* Pb2I3Br [P21/m]: r2SCAN+rVV10 V/N 36.0 Å³/atom
* CoRhAl₂ [Fm-3m, #225]: DFT-PBEsol electron-phonon resistivity at 300 K 4.4 μΩ cm
* KLiSiS₃ [P2₁/c, #14]: DFT (r2SCAN) net magnetization 0.00 μB/atom
* Be₆NbO₇(BO₃) [P2, #3]: DFT (r2SCAN) crystallographic density D_x 3.29 g/cm³, formation energy ΔE_cp relative to the most competing phases 54 meV per atom, E_coh per atom 6.41 eV/atom